Computed values

Ni2Al3 (P-3m1, No. 164), C substituting for Ni in an off-center position by RPBE (remark: not checked against measurements) => formation energy relative to that of C's most stable site (extreme Ni-rich limit, where a native defect costs no energy) 0.32 eV, formation energy relative to that of C's most stable site (extreme Al-rich limit, where a native defect costs no energy) 0.00 eV, formation energy relative to that of C's most stable site (chemical potentials midway between their two extremes) 0.00 eV